Simulation summary

crystal & space group & method & remark & mean In-site bond distance (CN = 6) [Å] \\
\hline
Y2In3AlN6 & Cm & r²SCAN & - & 2.374 \\
In3N4Y & No. 12 & PBEsol & - & 2.347 \\
In2N5Sc3 & No. 12 & PBEsol & - & 2.307 \\
In3N6Sc2Y & No. 5 & PBEsol & - & 2.334 \\
In & No. 166 & PBEsol & doubtful & 3.260 \\
InN2Sc & No. 12 & PBE & - & 2.334 \\